Task: estimate the DFT (r2SCAN) result for rhombohedral Na6RbSbO6 [R-3m, #166].
Answer: nearest neighbours (Sb–O) 2.05 Å, nearest neighbours (Na–O) 2.25 Å and nearest neighbours (Rb–O) 3.16 Å

Task: estimate the DFT (r2SCAN) result for cubic Rh3MgB [Pm-3m, #221].
Answer: nearest neighbours (Rh–B) 2.04 Å and nearest neighbours (Mg–Rh) 2.88 Å

Q: What does DFT (r2SCAN) give for Ca2Co3Rh2B4 [Fmmm]?
A: The nearest neighbours (Co–B) is 2.00 Å, the nearest neighbours (Rh–B) is 2.17 Å and the nearest neighbours (Ca–B) is 2.77 Å.

Q: What does DFT (r2SCAN) give for BaMgGa2Si [Imm2]?
A: The nearest neighbours (Ga–Si) is 2.51 Å, the nearest neighbours (Ga–Ga) is 2.71 Å, the nearest neighbours (Mg–Si) is 2.72 Å and the nearest neighbours (Ba–Si) is 3.47 Å.

Q: What does r2SCAN+rVV10 give for monoclinic SnSe [P2_1/m, #11]?
A: The nearest neighbours (Sn–Se) is 2.75 Å.

Task: estimate the r2SCAN+rVV10 result for monoclinic Sb2C4O5F12 [C2/c, #15].
Answer: nearest neighbours (C–O) 1.25 Å, nearest neighbours (C–F) 1.32 Å, nearest neighbours (Sb–F) 1.85 Å and nearest neighbours (Sb–O) 1.91 Å

Task: estimate the DFT (r2SCAN) result for PdPt12Sn3 [P4/mmm].
Answer: nearest neighbours (Pt–Sn) 2.78 Å, nearest neighbours (Pd–Pt) 2.80 Å and nearest neighbours (Pt–Pt) 2.80 Å

Task: estimate the DFT (r2SCAN) result for tetragonal LaBaF5 [P4/mmm, #123].
Answer: nearest neighbours (La–F) 2.42 Å, nearest neighbours (Ba–F) 2.83 Å and nearest neighbours (F–F) 2.83 Å